Simulation summary

KGa₂Al₂ (I4/mmm, tetragonal)
functional: r²SCAN
total magnetic moment per atom: 0.00 μB per atom

KAuS₂ (P4/mbm, tetragonal)
functional: r2SCAN+rVV10
total magnetic moment per atom: 0.00 μB per atom

Mg3SbN (Pm-3m)
functional: r2SCAN+rVV10
total magnetic moment per atom: 0.00 μB per atom

RhSn (P2₁/c, monoclinic)
functional: r²SCAN
total magnetic moment per atom: 0.00 μB per atom

AuS₂ (C2/c, monoclinic)
functional: r2SCAN+rVV10
total magnetic moment per atom: 0.00 μB per atom

KLaSe₂ (P6₃/mmc, hexagonal)
functional: r2SCAN+rVV10
total magnetic moment per atom: 0.00 μB per atom

Rb₂UO₄ (rubidium monouranate) (I4/mmm, tetragonal)
functional: r²SCAN
total magnetic moment per atom: 0.00 μB per atom

CaZrHg6 (Fm-3m)
functional: r²SCAN
total magnetic moment per atom: 0.00 μB per atom